First-principles data

Compound  Space group  Case  Theory  Result
CaS2O6  R3, #146  -  r2SCAN+rVV10  closest S–O contact distance 1.46 Å; closest Ca–O contact distance 2.35 Å
ordered Hf0.875Zr0.125O2  P1, #1  Al_Zr center  HSE06 hybrid DFT  (1+/1-) charge transition level above the VBM 1.24 eV; (1+/1-) charge transition level below the CBM 4.67 eV